{"compound": "Cl-covered Si(001)-2×1, strained by −3.0% in its plane", "system": "reaction H2(g) + Cl* → H* + HCl(g) (exchange with a surface group; the two bonds swap partners) at a surface Si atom, 2.22 nm² cell", "method": "HSE06-D3(BJ)//r2SCAN+rVV10", "remark": "not checked against measurements", "activation energy from the adsorbed state [eV]": 2.15, "transition state energy with respect to the isolated reactants [eV]": 2.10, "backward barrier from the adsorbed products [eV]": 1.57}
{"compound": "methyl-terminated amorphous SiO2 with residual OH (2.8 Si-CH3 and 1.4 OH per nm²), a model of SiOCH", "system": "reaction OH* + nPrCOOH → C4H7O2* + H2O (nPrCOOH = butanoic acid), 1.45 nm² cell", "method": "rev-vdW-DF2//r2SCAN+rVV10", "remark": "r2SCAN+rVV10 missed its lab check on barriers; one patch of a glass that a learned potential made; the slab may have a lower form", "activation barrier from the adsorbed state [eV]": 0.83, "TS energy relative to separated reactants [eV]": -0.08}